Calculated properties

According to WC, CaTi2Ir2 (No. 139) (remark: doubtful: it includes the strain energy of another functional's geometry) has an enthalpy of formation of -0.67 eV/atom.

At the optB88-vdW level, BaAu2In (No. 166) shows an enthalpy of formation of -0.62 eV/atom.